formula  space group  method  result
Sc5Hf  Amm2  r2SCAN  density of states at the Fermi level with spin-orbit coupling 1.10 per eV per atom; cohesive energy Ec including the spin-orbit interaction 4.32 eV/atom
tetragonal Hf2In intermetallic  I4/mmm  r2SCAN  density of states at the Fermi level with spin-orbit coupling 0.91 per eV per atom
tetragonal Pd2Au3 intermetallic  P4/mmm  r2SCAN  density of states at the Fermi level with spin-orbit coupling 0.40 per eV per atom
La8Ir3AuTe4  R-3m  r2SCAN+rVV10  density of states at the Fermi level with spin-orbit coupling 0.76 per eV per atom
tetragonal LaYAu2Bi4 intermetallic  P4mm  r2SCAN+rVV10  density of states at the Fermi level with spin-orbit coupling 0.34 per eV per atom
monoclinic Y4NiTe2Se  P2/m  r2SCAN+rVV10  density of states at the Fermi level with spin-orbit coupling 0.51 per eV per atom
NiCuSn4  P4/mmm  r2SCAN  density of states at the Fermi level with spin-orbit coupling 0.36 per eV per atom
orthorhombic Sr3Ni6Sb4As2  Immm  r2SCAN  density of states at the Fermi level with spin-orbit coupling 0.51 per eV per atom
orthorhombic Ta4Ge2C  Pbam  r2SCAN  density of states at the Fermi level with spin-orbit coupling 0.34 per eV per atom
tetragonal TiRuIr2 intermetallic  P4/mmm  r2SCAN  density of states at the Fermi level with spin-orbit coupling 0.95 per eV per atom; cohesive energy Ec including the spin-orbit interaction 6.49 eV/atom
monoclinic lithium tantalum nitride (Li2Ta3N5)  C2/m  r2SCAN  density of states at the Fermi level with spin-orbit coupling 0.15 per eV per atom; cohesive energy Ec including the spin-orbit interaction 6.26 eV/atom
orthorhombic CaAu2Bi intermetallic  Amm2  r2SCAN  density of states at the Fermi level with spin-orbit coupling 0.41 per eV per atom